Calculated properties

near-interface Si vacancy in Si2N2O/Si(001), 0.9 Å into the Si from interface 2, at a site bonded to 1 N + 1 O + 2 Si by HSE06 (remark: one site in one model; one charge is only metastable; its rebonding leaves an atom further out short of a bond; this method missed its lab check; includes rebonding) -> vertical charge transition level above the Si VBM (charge +2 → +1) 0.51 eV, reorganisation energy released in charge state +1 after vertical charge transition from +2 0.62 eV, ΔQ (+2/+1) 8.2 amu^½ Å
Hf on Si's site near the interface of HfO2 on Si(001), 0.4 Å into the amorphous HfO2 from interface 2, the lower (001) face of Si against HfO2, at a site bonded to 2 O + 2 Si by HSE06 (remark: one site in one model; one charge is only metastable; includes a wider rearrangement of the stack; not converged with the cell's size; this method missed its lab check) -> vertical charge transition level above the Si VBM (charge +2 → +1) 0.17 eV, reorganisation energy released in charge state +1 after vertical charge transition from +2 0.21 eV, vertical charge transition level above the Si VBM (charge +1 → +2) -0.12 eV, reorganisation energy released in charge state +2 after vertical charge transition from +1 0.09 eV, ΔQ (+2/+1) 2.7 amu^½ Å